clean Mo(110) surface, surface Mo atom (bonded to 10 Mo, and to Cl and Ti of the adsorbate; 0.1 Å above the adsorbate-free surface's top heavy atom; one of 3 alike) beside the adsorbed product of the step TiCl3* → TiCl2* + Cl* (earlier: TiCl4 dissociates at its bond to Cl), surface coverage 0.89 nm⁻²; r2SCAN ΔSCF on r2SCAN+rVV10 geometries (remark: its lab check passed, but had no case like this; the product may have lower forms); Mo 3d5/2 core-level binding energy (CLBE, Fermi-level reference, aligned to one measured peak) 227.75 eV; ΔBE(Mo 3d5/2) vs. the substrate peak -0.15 eV; Mo 3d5/2 BE shift from the substrate line (initial-state part only) -0.04 eV; final-state component of the Mo 3d5/2 CLS (referenced to the substrate line) -0.11 eV
Mo(110)–monoclinic HfO$_{2}$(010)–Mo(110) junction with O added at an areal density of 5.6 nm⁻², Mo atom (bonded to 14 Mo at 2.67 to 3.20 Å; 4.4 Å into the electrode from the electrode's outer plane) in a stack; LAK ΔSCF on r2SCAN geometries (remark: atoms' shifts narrowly missed their lab check; one small model of the interface); Mo 3d5/2 core-electron binding energy (CEBE) from the Fermi level, with one-line calibration to experiment 228.18 eV; Mo 3d binding energy shift relative to the average peak position in the electrode interior -0.01 eV
α-cristobalite SiO$_{2}$(101) surface with 4.9 single silanol groups per nm², Mo atom (bonded to O and 4 Cl, and to O of the surface) of intact adsorbed MoOCl4, surface coverage 0.61 nm⁻²; HSE06 ΔSCF on r2SCAN+rVV10 geometries (remark: its lab check passed, but had no case like this; its calibration, in a metal, may not carry over; less sure, as electrons probably drifted into a level that the hole pulls down; functionals disagree widely; less sure for a transition metal in a compound); Mo 3d5/2 BE (vs. E$_{vac}$ of the adsorbate-free surface, one-point calibration to experiment) 239.88 eV